Task: estimate the r2SCAN meta-GGA result for interstitial He in Ti2AlC (space group P63/mmc) (most stable site, He next to 2 Ti and 3 Al).
Answer: closest He-Ti contact 1.99 angstrom, closest He-Al contact 2.34 angstrom and shortest distance from He to any Al site of the undistorted host lattice 1.79 angstrom